Within optB86b-vdW, CaAuI (P3̄m1) is found to have a volume of 32.1 Å³ per atom.
Within r2SCAN+rVV10, K₆(O₂)Br₄ (R3̄c) is found to have a volume of 30.5 Å³ per atom.